DFT results

crystal, symmetry, system, method, remark, result, experimental value
Co (cobalt metal), Fm-3m, "(001) surface plane, 15.8 Å thick film", MACE-MPA-0 (machine-learned potential), -, specific surface energy 2.61 J/m2, "Co (Fm-3m): mean surface energy = 2.282 J/m² (high temperature, near melting point)"
CdI2-type magnesium dibromide, P-3m1, "Te on the Br site, biaxial ε∥ = -0.5% on (0001), doping level 1/18", r2SCAN+D4, doubtful: it includes the strain energy of another functional's geometry, energy of substitution 3.49 eV, -
TiAu2, I4/mmm, -, r²SCAN, -, N(E) within ~0.2 eV of EF 0.453 states/eV per atom; Fermi velocity averaged over the Fermi surface 3.181 10⁵ m/s; spin polarisation near the Fermi level 45.55 %; largest single-site spin moment (m_max) 0.431 μ_B, -
InAlPSb, R3m, "(11-20) surface, 8.4 Å film", PBE, doubtful: it includes the strain energy of another functional's geometry, specific surface energy 0.26 J/m2, -